crystal; space group; case; theory; remark; result
rhombohedral MgSn₂; R32; on the lattice of MgIn2; HSE; doubtful; average DOS within approximately ±0.2 eV of the Fermi level 0.445 states/eV per atom
tetragonal AgAlIn₄Se₈; P4̄2m; -; SevenNet-l3i5 (machine-learned potential); without LO-TO splitting; ω_max(Γ) 343 cm^-1
trigonal S₇Se₃Sn₃Ti₂; P3m1; -1.5% uniaxial strain along [11-20]; r2SCAN+D3(BJ); -; mean atomic volume 22.3 Å³ per atom
orthorhombic Pd₄Sn; Cmmm; -; PET-OMat-S (machine-learned potential); -; bulk modulus B0 131 GPa
monoclinic Pb₂Se₄SnZn; P2/m; -; r²SCAN; -; heat of formation -0.52 eV atom⁻¹
rhombohedral Cd₂Mn₃SSe₄; R3m; -; r²SCAN; not the ground state; net spin moment 1.50 μ_B/atom
rhombohedral ordered In₀.₅Ga₀.₅F₃; R3̄; -; DFT-LDA; -; mean atomic volume 12.0 Å³ per atom
tetragonal Ba₂O₆TaTi; P4/mmm; -; GGA-PBEsol; -; "stiffness matrix element C33 328.7 GPa; stiffness matrix element C44 102.2 GPa; Poisson's ratio from the Hill-averaged bulk and shear moduli 0.249; longitudinal sound velocity vl (polycrystalline) 6.591 km/s; transverse wave speed cT in a polycrystalline solid 3.812 km/s; Debye temperature derived from elastic moduli 534.6 K"